{"formula": "clean TiO2(110) (rutile)", "case": "ligand transfer O* + CCl4 → O-CCl3* + Cl*, which hands Cl to a top Ti atom (originally bonded to 5 O), 1.15 nm² supercell", "xc": "r²SCAN+rVV10", "remark": "sensitive to the slab's thickness; the saddle may be that of another motion", "zero-point vibrational energy correction to the barrier from the adsorbed state [eV]": -0.01, "zero-point correction to the apparent activation barrier, measured from the separated reactants [eV]": 0.01}